Relaxed structures from a DFT study of Ge on Zn's site in ZnSe (F-43m)

They can include metastable forms and reference structures, such as a clean host or a free molecule. Learned potentials proposed many of the starting structures, and made any amorphous part.

A periodic cell (GeSe128Zn127, charge +2), relaxed in HSE06:
256
Lattice="-11.4021 11.4021 11.4021 11.4021 -11.4021 11.4021 11.4021 11.4021 -11.4021" pbc="T T T"
Se 9.978 9.989 -9.975
Zn 11.395 8.564 -8.558
Zn 8.547 11.415 -8.548
Se 7.127 9.982 -7.122
Se 12.822 9.972 -7.131
Se 7.125 15.675 -7.126
Zn 5.678 5.723 -5.67
Zn 11.395 5.695 -5.688
Zn 14.243 8.543 -5.71
Zn 8.546 8.552 -5.7
Zn 5.698 11.408 -5.695
Zn 11.395 11.4 -5.707
Se 4.271 4.274 -4.271
Se 9.978 4.277 -4.264
Se 7.127 7.13 -4.271
Se 12.822 7.122 -4.28
Se 4.27 9.981 -4.271
Se 9.977 9.97 -4.282
Se 7.128 12.826 -4.276
Se 4.28 15.676 -4.28
Zn 14.246 5.695 -2.853
Zn 11.395 8.545 -2.853
Zn 8.551 11.398 -2.855
Zn 5.714 14.257 -2.854
Zn 2.881 17.125 -2.872
Zn 11.405 2.846 -2.837
Zn 5.696 2.855 -2.837
Zn 2.844 5.703 -2.845
Zn 8.547 5.705 -2.837
Zn 5.698 8.557 -2.844
Zn 2.862 11.408 -2.844
Se 4.274 1.424 -1.422
Se 9.978 1.423 -1.421
Se 15.677 1.428 -1.426
Se 1.425 4.273 -1.426
Se 7.123 4.278 -1.421
Se 12.827 4.276 -1.422
Se 18.525 4.271 -1.428
Se 4.269 7.133 -1.426
Se 9.977 7.127 -1.422
Se 15.673 7.121 -1.424
Se 7.128 9.976 -1.426
Se 12.822 9.973 -1.424
Se 4.287 12.826 -1.427
Se 9.972 12.825 -1.428
Se 1.453 15.679 -1.427
Zn 0.003 0.013 -0.004
Zn 17.099 0.013 0.004
Zn 2.85 2.85 0
Zn 8.551 2.85 0
Zn 14.252 2.85 0
Zn 0.003 5.687 0.004
Zn 5.696 5.705 0
Zn 11.406 5.705 0
Zn 17.098 5.687 -0.004
Zn 2.85 8.551 0.005
Zn 8.551 8.551 0
Zn 5.714 11.398 0.004
Zn 11.388 11.398 -0.004
Zn 2.895 14.252 0
Zn 0.052 11.349 0.086
Se 15.673 -1.421 1.424
Se 1.425 1.428 1.426
Se 7.123 1.423 1.421
Se 12.827 1.424 1.423
Se 18.525 1.429 1.428
Se -1.424 4.272 1.428
Se 4.274 4.277 1.423
Se 9.978 4.278 1.421
Se 15.677 4.273 1.426
Se 1.429 7.121 1.424
Se 7.125 7.127 1.423
Se 12.833 7.132 1.427
Se -1.424 9.949 1.427
Se 4.28 9.973 1.424
Se 9.973 9.976 1.426
Se 1.453 12.826 1.427
Se 7.13 12.825 1.428
Se 4.287 15.679 1.427
Se 1.408 18.512 1.427
Zn 2.844 -0.002 2.845
Zn 8.547 -0.004 2.837
Zn 5.696 2.846 2.837
Zn 11.405 2.854 2.837
Zn 8.555 5.705 2.837
Zn 14.258 5.703 2.845
Zn 11.403 8.557 2.845
Zn 2.862 17.097 2.844
Zn 11.395 -2.845 2.853
Zn 17.081 -2.82 2.872
Zn 14.246 0.006 2.853
Zn 0.004 2.85 2.855
Zn 17.098 2.85 2.855
Zn -2.847 5.687 2.855
Zn 2.856 5.695 2.853
Zn 0.021 8.521 2.872
Zn 5.706 8.545 2.853
Zn -2.765 11.348 2.904
Zn 2.881 11.38 2.872
Zn 8.551 11.398 2.855
Zn 0.052 14.166 2.903
Zn 5.714 14.248 2.855
Se 9.977 -4.27 4.282
Se 15.672 -4.271 4.281
Se 7.127 -1.43 4.271
Se 12.822 -1.421 4.281
Se -1.425 1.428 4.277
Se 4.271 1.426 4.271
Se 9.978 1.423 4.264
Se 15.671 1.424 4.282
Se 1.431 4.277 4.282
Se 7.124 4.277 4.264
Se 12.831 4.274 4.271
Se -1.427 7.121 4.28
Se 4.279 7.122 4.281
Se 9.975 7.13 4.271
Se 1.43 9.971 4.281
Se 7.124 9.97 4.282
Se -1.424 12.826 4.304
Se 4.28 12.829 4.28
Se 9.973 12.826 4.277
Se -4.278 15.679 4.304
Se 1.408 15.679 4.26
Se -1.424 18.512 4.26
Se 4.27 18.524 4.272
Zn 11.395 -5.699 5.707
Zn 8.546 -2.851 5.701
Zn 14.243 -2.842 5.71
Zn 5.678 -0.022 5.67
Zn 11.395 0.006 5.689
Zn 2.849 2.845 5.701
Zn -2.851 2.85 5.701
Zn 8.551 2.85 5.655
Zn 14.252 2.855 5.701
Zn -5.696 5.703 5.695
Zn 0.001 5.695 5.707
Zn 5.706 5.695 5.689
Zn 11.423 5.723 5.67
Zn 2.858 8.543 5.71
Zn -2.846 8.551 5.702
Zn 8.556 8.552 5.701
Zn -5.696 11.408 5.714
Zn 0.021 11.38 5.732
Zn 5.706 11.4 5.707
Zn 2.85 14.247 5.702
Zn -2.851 14.252 5.747
Zn 5.698 17.097 5.695
Se 7.127 -4.281 7.122
Se 12.822 -4.271 7.131
Se 4.27 -1.431 7.121
Se 9.978 -1.409 7.143
Se 1.42 1.427 7.122
Se 7.124 1.423 7.098
Se 12.81 1.424 7.143
Se -1.429 4.277 7.126
Se 4.291 4.277 7.143
Se 9.978 4.277 7.098
Se -4.278 7.133 7.12
Se 1.429 7.122 7.131
Se 7.124 7.11 7.143
Se 12.832 7.131 7.121
Se -7.123 9.981 7.122
Se -1.428 9.973 7.131
Se 4.279 9.972 7.131
Se 9.975 9.982 7.122
Se -4.278 12.826 7.139
Se 1.428 12.829 7.131
Se 7.125 12.83 7.126
Se 4.269 15.679 7.12
Zn 8.547 -5.715 8.548
Zn 5.678 -2.882 8.53
Zn 8.465 -0.053 8.499
Zn 2.819 -0.022 8.53
Zn -0.014 2.846 8.548
Zn 5.647 2.764 8.498
Zn 11.454 2.936 8.499
Zn -2.851 5.705 8.547
Zn 8.637 5.753 8.499
Zn -5.696 8.557 8.55
Zn 11.423 8.582 8.53
Zn -8.546 11.408 8.55
Zn 8.555 11.415 8.548
Zn 5.696 14.252 8.547
Zn 11.395 -2.863 8.558
Zn 2.837 5.695 8.558
Zn 0.001 8.545 8.558
Zn 5.706 8.564 8.558
Zn -2.847 11.398 8.565
Zn 2.856 11.4 8.558
Se 9.979 -9.973 9.975
Se 9.978 -4.288 9.975
Se 7.124 -1.454 9.975
Se 12.81 -1.409 9.975
Se 4.247 1.423 9.975
Se 9.936 1.464 10.017
Se 7.165 4.236 10.016
Se -4.273 4.278 9.975
Se 1.412 4.277 9.975
Se -7.122 7.13 9.978
Se -1.429 7.127 9.976
Se 4.291 7.11 9.975
Se 9.978 7.154 9.975
Se -9.974 9.982 9.978
Se -4.278 9.976 9.98
Se 1.431 9.97 9.976
Se 7.124 9.989 9.975
Zn 5.647 -0.054 11.316
Zn 11.454 5.754 11.316
Zn 8.551 -8.552 11.402
Zn 2.849 -2.851 11.397
Zn 8.551 -2.897 11.402
Zn -2.851 2.85 11.402
Zn 2.804 2.85 11.402
Ge 8.55 2.851 11.403
Zn -5.689 5.705 11.398
Zn -0.014 5.705 11.406
Zn -8.552 8.552 11.397
Zn -2.851 8.551 11.402
Zn 2.849 8.552 11.407
Zn 8.551 8.597 11.402
Zn -5.706 11.398 11.402
Zn 0.004 11.398 11.402
Zn 5.647 5.754 11.488
Se 7.124 -4.288 12.829
Se 4.291 -1.409 12.829
Se 1.412 1.423 12.829
Se 7.165 1.464 12.788
Se 9.937 4.237 12.789
Se -1.43 4.278 12.83
Se 4.247 4.277 12.829
Se -4.274 7.127 12.828
Se 1.42 7.13 12.826
Se 7.124 7.154 12.829
Se -7.134 9.97 12.829
Se -1.425 9.976 12.825
Zn 5.706 -2.863 14.247
Zn 2.837 0.006 14.247
Zn -5.704 8.545 14.247
Zn -0.014 2.854 14.257
Zn 5.648 2.936 14.305
Zn -2.851 5.705 14.257
Zn 2.819 5.723 14.275
Zn 8.465 5.754 14.306
Se 4.279 -4.271 15.674
Se 1.429 -1.421 15.674
Se 7.124 -1.409 15.662
Se 4.291 1.424 15.662
Se -4.274 4.276 15.679
Se 1.42 4.274 15.682
Zn 2.858 -2.842 17.095
Zn 0.001 0.006 17.097
Zn -2.851 2.85 17.103
Zn 2.849 2.856 17.104
Se 1.431 1.424 18.522
Se -1.425 4.273 18.528
Zn 0.004 2.85 19.949

A periodic cell (GeSe128Zn127, charge +1, net moment 1 μB), relaxed in HSE06:
256
Lattice="-11.4021 11.4021 11.4021 11.4021 -11.4021 11.4021 11.4021 11.4021 -11.4021" pbc="T T T"
Se 9.977 9.982 -9.976
Zn 11.401 8.562 -8.552
Zn 8.549 11.408 -8.55
Se 9.981 7.133 -7.12
Se 7.126 9.98 -7.124
Zn 5.689 5.711 -5.685
Zn 11.401 5.7 -5.69
Zn 14.248 8.548 -5.705
Zn 8.547 8.56 -5.692
Zn 5.701 11.406 -5.699
Zn 11.398 11.402 -5.703
Se 4.273 4.275 -4.272
Se 9.977 4.276 -4.27
Se 15.679 4.276 -4.274
Se 7.126 7.128 -4.273
Se 12.826 7.126 -4.275
Se 4.276 9.977 -4.275
Se 9.977 9.978 -4.274
Se 7.127 12.828 -4.276
Se 4.278 15.677 -4.278
Zn 14.25 5.697 -2.851
Zn 11.398 8.549 -2.851
Zn 5.707 14.255 -2.852
Zn 2.865 17.114 -2.861
Zn 11.403 2.848 -2.844
Zn 17.103 2.849 -2.849
Zn 5.699 2.852 -2.843
Zn 2.848 5.701 -2.846
Zn 8.549 5.703 -2.844
Zn 5.7 8.553 -2.847
Zn 2.861 11.402 -2.85
Zn 8.55 11.403 -2.849
Se 4.275 1.425 -1.424
Se 9.976 1.425 -1.424
Se 15.677 1.426 -1.425
Se 1.424 4.275 -1.424
Se 7.126 4.276 -1.424
Se 12.827 4.275 -1.424
Se 4.277 7.124 -1.425
Se 9.976 7.126 -1.424
Se 15.675 7.123 -1.425
Se 1.432 9.97 -1.43
Se 7.127 9.977 -1.425
Se 12.824 9.975 -1.425
Se 4.281 12.826 -1.426
Se 1.438 15.679 -1.427
Zn 0.001 0.006 -0.002
Zn 5.702 0.001 -0.001
Zn 11.4 0.001 0.001
Zn 17.101 0.006 0.002
Zn 2.85 2.85 0.001
Zn 8.551 2.85 0
Zn 14.252 2.85 0
Zn 0.001 5.695 0.003
Zn 5.702 5.7 0.002
Zn 11.4 5.7 -0.001
Zn 17.101 5.695 -0.002
Zn 2.859 8.543 0.004
Zn 14.243 8.543 -0.004
Zn 8.551 8.551 0
Zn 0.045 11.357 0.039
Zn 5.707 11.4 0.002
Zn 11.396 11.4 -0.002
Zn 2.871 14.252 0
Zn 0.044 17.148 -0.039
Se 4.277 -1.424 1.426
Se 9.976 -1.425 1.425
Se 15.675 -1.422 1.425
Se 1.425 1.426 1.425
Se 7.126 1.425 1.425
Se 12.827 1.426 1.425
Se 18.528 1.426 1.425
Se -1.426 4.274 1.425
Se 4.275 4.275 1.425
Se 9.976 4.275 1.424
Se 15.677 4.275 1.425
Se 1.427 7.123 1.425
Se 7.126 7.126 1.425
Se 12.825 7.124 1.426
Se -1.424 9.963 1.426
Se 4.278 9.975 1.425
Se 9.976 9.977 1.425
Se 1.437 12.826 1.427
Se 7.127 12.827 1.425
Se 4.281 15.678 1.426
Se 1.432 18.535 1.43
Se -1.38 15.724 1.47
Zn 2.848 0 2.847
Zn 8.549 -0.002 2.845
Zn -0.002 2.849 2.85
Zn 5.699 2.848 2.845
Zn 11.403 2.853 2.845
Zn 17.104 2.852 2.85
Zn 8.553 5.703 2.845
Zn 14.254 5.701 2.847
Zn 11.402 8.554 2.847
Zn 8.552 11.403 2.849
Zn 2.861 17.102 2.85
Zn 11.398 -2.849 2.851
Zn 17.092 -2.835 2.862
Zn 14.25 0.004 2.851
Zn -2.849 5.695 2.852
Zn 2.852 5.697 2.851
Zn 0.011 8.536 2.862
Zn 5.704 8.55 2.851
Zn -2.812 11.356 2.895
Zn 2.865 11.392 2.861
Zn 0.043 14.214 2.895
Zn 5.706 14.25 2.852
Zn -2.89 17.148 2.895
Se 4.276 -4.276 4.276
Se 15.676 -4.274 4.278
Se 1.424 -1.425 4.276
Se 7.126 -1.427 4.273
Se 12.827 -1.425 4.275
Se -1.426 1.426 4.276
Se 4.273 1.425 4.273
Se 9.977 1.424 4.271
Se 15.679 1.425 4.274
Se -4.276 4.275 4.276
Se 1.423 4.276 4.274
Se 7.125 4.277 4.271
Se 12.829 4.275 4.273
Se -1.426 7.123 4.278
Se 4.275 7.126 4.275
Se 9.976 7.128 4.273
Se -4.281 9.969 4.283
Se 1.427 9.975 4.278
Se 7.125 9.979 4.274
Se -1.425 12.826 4.289
Se 4.278 12.828 4.278
Se -4.278 15.679 4.289
Se 1.431 15.682 4.282
Zn 11.398 -5.701 5.704
Zn 8.547 -2.859 5.693
Zn 14.248 -2.847 5.705
Zn 5.69 -0.011 5.686
Zn 11.401 0 5.691
Zn 2.842 2.846 5.693
Zn -2.851 2.85 5.701
Zn 8.551 2.851 5.679
Zn 14.261 2.854 5.692
Zn -5.698 5.701 5.699
Zn 0 5.697 5.704
Zn 5.701 5.701 5.691
Zn 11.413 5.712 5.686
Zn -2.847 8.543 5.71
Zn 2.853 8.548 5.705
Zn 8.555 8.561 5.692
Zn -5.701 11.402 5.712
Zn 0.01 11.391 5.717
Zn 5.704 11.402 5.703
Zn 2.858 14.249 5.709
Zn -2.851 14.252 5.723
Zn 5.701 17.099 5.699
Se 9.976 -7.127 7.127
Se 7.126 -4.279 7.124
Se 12.827 -4.277 7.127
Se 4.273 -1.428 7.124
Se 9.981 -1.432 7.12
Se 1.422 1.426 7.124
Se 7.124 1.424 7.114
Se 12.834 1.42 7.12
Se -1.427 4.275 7.127
Se 4.269 4.28 7.12
Se 9.978 4.277 7.113
Se -4.277 7.124 7.129
Se 1.424 7.126 7.127
Se 7.12 7.134 7.119
Se 12.829 7.128 7.125
Se -7.127 9.976 7.128
Se -1.426 9.975 7.129
Se 4.275 9.978 7.127
Se 9.976 9.98 7.125
Se -4.277 12.827 7.132
Se 1.426 12.828 7.129
Se 7.126 12.828 7.127
Zn 5.689 -2.866 8.541
Zn 2.834 -0.011 8.541
Zn 8.512 -0.044 8.508
Zn 5.657 2.812 8.508
Zn 11.446 2.889 8.507
Zn 8.59 5.746 8.506
Zn 11.412 8.567 8.541
Zn 8.553 11.408 8.55
Zn 11.4 -8.55 8.553
Zn 8.549 -5.707 8.55
Zn 11.401 -2.861 8.552
Zn -0.006 2.848 8.55
Zn -2.85 5.7 8.553
Zn 2.839 5.7 8.552
Zn -0.001 8.549 8.556
Zn -5.698 8.553 8.552
Zn 5.701 8.562 8.552
Zn -8.55 11.406 8.552
Zn -2.849 11.4 8.557
Zn 2.852 11.402 8.555
Se 10.024 1.379 9.931
Se 7.08 4.323 9.931
Se 9.976 -9.976 9.977
Se 7.126 -7.128 9.977
Se 9.977 -4.281 9.976
Se 7.125 -1.438 9.976
Se -1.427 1.425 9.977
Se 4.262 1.424 9.976
Se -4.275 4.275 9.977
Se 1.42 4.276 9.977
Se -7.124 7.128 9.978
Se -1.426 7.126 9.978
Se 4.268 7.133 9.972
Se 9.977 7.139 9.975
Se -9.976 9.98 9.978
Se -4.276 9.977 9.978
Se 1.423 9.979 9.976
Se 7.125 9.982 9.976
Zn 8.551 -8.552 11.402
Zn 8.551 -2.873 11.402
Zn 5.656 -0.045 11.364
Zn -2.851 2.85 11.402
Zn 2.828 2.85 11.403
Ge 8.552 2.851 11.402
Zn -5.695 5.703 11.4
Zn -0.006 5.703 11.405
Zn 5.655 5.746 11.442
Zn -8.544 8.56 11.398
Zn -2.851 8.552 11.402
Zn 2.841 8.56 11.406
Zn 8.551 8.573 11.402
Se 7.125 -4.281 12.828
Se 4.268 -1.432 12.833
Se 1.42 1.424 12.828
Se -1.427 4.276 12.827
Se 4.262 4.277 12.83
Se -4.275 7.126 12.827
Se 1.422 7.128 12.827
Se 7.125 7.139 12.829
Se 7.08 1.379 12.874
Zn -5.702 8.549 14.249
Zn 5.701 -2.861 14.252
Zn 2.839 0 14.252
Zn -0.007 2.852 14.255
Zn 5.656 2.889 14.298
Zn -2.852 5.7 14.251
Zn 2.835 5.712 14.264
Se 4.275 -4.277 15.678
Se 1.424 -1.425 15.678
Se -1.427 1.426 15.678
Se 4.268 1.42 15.686
Se -4.275 4.275 15.678
Se 1.422 4.275 15.68
Se -1.425 7.124 15.676
Zn 2.853 -2.847 17.1
Zn 0 0.004 17.101
Zn -2.851 2.851 17.103
Zn 2.841 2.855 17.113
Se 1.423 1.425 18.531

A periodic cell (GeSe128Zn127), relaxed in HSE06:
256
Lattice="-11.4021 11.4021 11.4021 11.4021 -11.4021 11.4021 11.4021 11.4021 -11.4021" pbc="T T T"
Se 9.855 9.855 -9.855
Zn 11.402 8.506 -8.506
Zn 8.506 11.402 -8.506
Se 9.968 7.094 -7.094
Se 7.094 9.968 -7.094
Zn 5.699 5.699 -5.699
Zn 11.404 5.682 -5.682
Zn 8.546 8.546 -5.693
Zn 5.681 11.404 -5.682
Se 4.274 4.274 -4.274
Se 9.975 4.264 -4.264
Se 15.671 4.281 -4.281
Se 7.122 7.122 -4.269
Se 12.827 7.126 -4.275
Se 4.263 9.976 -4.264
Se 9.976 9.976 -4.278
Se 7.126 12.827 -4.275
Se 4.281 15.671 -4.281
Zn 5.704 2.851 -2.852
Zn 17.095 2.856 -2.856
Zn 2.851 5.704 -2.852
Zn 11.402 8.552 -2.852
Zn 8.552 11.402 -2.852
Zn 2.856 17.095 -2.856
Zn 11.404 2.843 -2.843
Zn 8.553 5.699 -2.848
Zn 14.25 5.703 -2.85
Zn 5.699 8.553 -2.848
Zn 2.843 11.404 -2.843
Zn 5.703 14.25 -2.85
Se 4.277 1.427 -1.427
Se 9.974 1.422 -1.422
Se 15.68 1.426 -1.426
Se 1.427 4.277 -1.427
Se 7.128 4.276 -1.425
Se 12.828 4.275 -1.424
Se 4.276 7.128 -1.425
Se 9.978 7.127 -1.426
Se 1.422 9.975 -1.422
Se 7.127 9.978 -1.426
Se 4.275 12.828 -1.424
Se 1.426 15.68 -1.426
Ge 0.001 0.001 -0.001
Zn 5.701 0 0
Zn 11.402 0 0
Zn 17.103 0 0
Zn 2.896 2.896 0.001
Zn 8.55 2.85 0
Zn 14.254 2.85 -0.001
Zn 0 5.701 0
Zn 5.721 5.721 -0.002
Zn 11.402 5.701 0
Zn 2.85 8.55 0
Zn 8.559 8.559 -0.002
Zn 0 11.402 0
Zn 5.701 11.402 0
Zn 2.85 14.254 -0.001
Zn 0 17.103 0
Se 4.277 -1.427 1.427
Se 9.974 -1.422 1.422
Se 15.68 -1.426 1.426
Se 7.125 1.426 1.426
Se 12.83 1.422 1.422
Se 18.527 1.427 1.427
Se -1.427 4.277 1.427
Se 4.309 4.309 1.434
Se 9.976 4.275 1.423
Se 15.676 4.276 1.424
Se 1.426 7.125 1.426
Se 7.139 7.139 1.426
Se 12.826 7.127 1.426
Se -1.422 9.975 1.422
Se 4.275 9.976 1.423
Se 9.98 9.98 1.427
Se 1.422 12.83 1.422
Se 7.127 12.826 1.426
Se -1.426 15.68 1.426
Se 4.276 15.677 1.424
Se 1.427 18.527 1.427
Se 1.549 1.549 1.549
Zn 11.404 -2.843 2.843
Zn 11.4 2.843 2.842
Zn 8.554 5.703 2.849
Zn 14.251 5.699 2.848
Zn 5.703 8.554 2.849
Zn -2.843 11.404 2.842
Zn 2.843 11.4 2.842
Zn 5.699 14.251 2.848
Zn 5.704 -2.851 2.851
Zn 17.095 -2.856 2.856
Zn 2.897 0.001 2.896
Zn 8.55 0.001 2.85
Zn 14.254 0 2.85
Zn 0 2.897 2.897
Zn 5.71 2.856 2.856
Zn 17.1 2.852 2.851
Zn -2.851 5.704 2.851
Zn 2.856 5.71 2.856
Zn 0 8.55 2.85
Zn 11.403 8.552 2.852
Zn 8.552 11.403 2.852
Zn -0.001 14.254 2.85
Zn -2.856 17.095 2.856
Zn 2.851 17.1 2.851
Se 4.274 -4.274 4.274
Se 9.976 -4.263 4.263
Se 15.671 -4.28 4.28
Se 1.427 -1.427 4.277
Se 7.128 -1.425 4.276
Se 12.828 -1.424 4.275
Se -1.427 1.427 4.277
Se 4.309 1.435 4.309
Se 9.976 1.424 4.275
Se 15.677 1.425 4.276
Se -4.274 4.274 4.274
Se 1.435 4.31 4.309
Se 7.134 4.281 4.28
Se 12.829 4.263 4.263
Se -1.425 7.128 4.276
Se 4.281 7.134 4.28
Se 9.977 7.126 4.274
Se -4.263 9.976 4.263
Se 1.424 9.976 4.275
Se 7.126 9.978 4.274
Se -1.424 12.828 4.275
Se 4.263 12.829 4.263
Se -4.281 15.671 4.28
Se 1.425 15.677 4.276
Zn 5.699 -5.699 5.699
Zn 11.404 -5.681 5.681
Zn 2.851 -2.851 5.704
Zn 8.553 -2.848 5.699
Zn 14.25 -2.849 5.703
Zn 0 0 5.701
Zn 5.721 -0.002 5.721
Zn 11.402 0 5.701
Zn 8.554 2.849 5.702
Zn 14.251 2.848 5.699
Zn -2.851 2.851 5.704
Zn 2.856 2.856 5.709
Zn -5.699 5.699 5.699
Zn -0.002 5.721 5.721
Zn 5.703 5.703 5.703
Zn 11.4 5.681 5.681
Zn -2.848 8.553 5.699
Zn 2.849 8.554 5.702
Zn 8.551 8.551 5.698
Zn -5.681 11.404 5.681
Zn 0 11.402 5.701
Zn 5.681 11.4 5.681
Zn -2.849 14.25 5.702
Zn 2.848 14.251 5.699
Se 9.968 -7.093 7.093
Se 7.121 -4.268 7.121
Se 12.827 -4.274 7.126
Se 4.276 -1.425 7.127
Se 9.978 -1.426 7.127
Se 1.426 1.426 7.124
Se 7.139 1.427 7.139
Se 12.826 1.426 7.127
Se -1.425 4.276 7.127
Se 4.281 4.281 7.133
Se 9.977 4.274 7.125
Se -4.269 7.122 7.121
Se 1.427 7.139 7.139
Se 7.128 7.128 7.128
Se 12.837 7.093 7.092
Se -7.093 9.968 7.093
Se -1.426 9.978 7.127
Se 4.274 9.978 7.125
Se 9.975 9.975 7.125
Se -4.275 12.827 7.126
Se 1.426 12.826 7.127
Se 7.093 12.837 7.092
Zn 11.402 -8.506 8.506
Zn 8.546 -5.692 8.546
Zn -5.693 8.546 8.546
Zn 11.403 8.505 8.505
Zn -8.506 11.401 8.506
Zn 8.505 11.402 8.505
Zn 11.402 -2.852 8.552
Zn 5.699 -2.848 8.553
Zn 2.85 0.001 8.55
Zn 8.559 -0.002 8.559
Zn 5.703 2.849 8.554
Zn 0 2.85 8.55
Zn 11.403 2.852 8.551
Zn -2.848 5.699 8.553
Zn 2.849 5.703 8.554
Zn 8.551 5.698 8.55
Zn -0.002 8.56 8.559
Zn 5.698 8.551 8.55
Zn -2.852 11.402 8.552
Zn 2.852 11.403 8.551
Se 9.853 -9.854 9.853
Se -9.853 9.852 9.853
Se 7.093 -7.093 9.967
Se 4.263 -4.263 9.975
Se 9.976 -4.277 9.976
Se 1.422 -1.422 9.974
Se 7.127 -1.426 9.978
Se -1.422 1.422 9.974
Se 4.275 1.424 9.976
Se 9.98 1.428 9.98
Se -4.263 4.263 9.975
Se 1.424 4.275 9.976
Se 7.126 4.275 9.977
Se -7.093 7.093 9.967
Se -1.426 7.127 9.978
Se 4.274 7.126 9.977
Se 9.975 7.125 9.975
Se -4.278 9.976 9.976
Se 1.428 9.98 9.98
Se 7.125 9.975 9.975
Zn 8.505 -8.505 11.402
Zn 5.681 -5.681 11.404
Zn 8.552 -2.852 11.401
Zn 2.843 -2.843 11.404
Zn 0 0 11.402
Zn 5.701 0 11.402
Zn -2.843 2.843 11.404
Zn 2.843 2.843 11.4
Zn 8.552 2.852 11.402
Zn -5.681 5.681 11.404
Zn 0 5.701 11.402
Zn 5.681 5.681 11.4
Zn -8.505 8.505 11.401
Zn 8.506 8.506 11.402
Zn -2.852 8.552 11.401
Zn 2.852 8.552 11.402
Se 7.126 -4.274 12.826
Se 4.275 -1.424 12.828
Se 1.422 1.422 12.83
Se 7.127 1.426 12.826
Se -1.424 4.275 12.828
Se 4.263 4.264 12.828
Se -4.274 7.126 12.827
Se 1.426 7.127 12.826
Se 7.093 7.094 12.836
Zn 5.703 -2.849 14.25
Zn -2.849 5.703 14.25
Zn 2.85 0 14.254
Zn 5.699 2.848 14.251
Zn 0 2.85 14.254
Zn 2.848 5.699 14.251
Se 4.281 -4.281 15.67
Se 1.426 -1.426 15.679
Se -1.426 1.426 15.679
Se 4.276 1.425 15.676
Se -4.281 4.281 15.67
Se 1.425 4.276 15.676
Zn 2.856 -2.856 17.094
Zn 0 0 17.103
Zn -2.856 2.856 17.094
Zn 2.851 2.851 17.1
Se 1.427 1.427 18.527
